DFT results

1. hexagonal HfVS2Te2 (space group P-6m2): LDA (VWN) magnetic moment 0.12 Bohr magnetons per atom
2. orthorhombic YZn3Co2 (space group Cmmm): PBEsol+SOC magnetic moment 0.31 Bohr magnetons per atom